Calculated properties

With Slack's formula on r2SCAN's elastic constants, we obtain for TiO2 [C2] a lattice thermal conductivity at 300 K by Slack's formula of 6.0 W/(m K). In experiments on TiO2 (phase not stated), the thermal conductivity is 9 W/(m K) (approximate value).